Calculated properties

compound & space group & method & remark & mixing enthalpy with respect to C2 ScYSi$_2$O$_7$ and C2 ScAlSi$_2$O$_7$ [meV per atom] \\
\hline
AlYSc$_2$Si$_4$O$_{14}$ & C2 & WC & doubtful: it includes the strain energy of another functional's geometry & 23.14 \\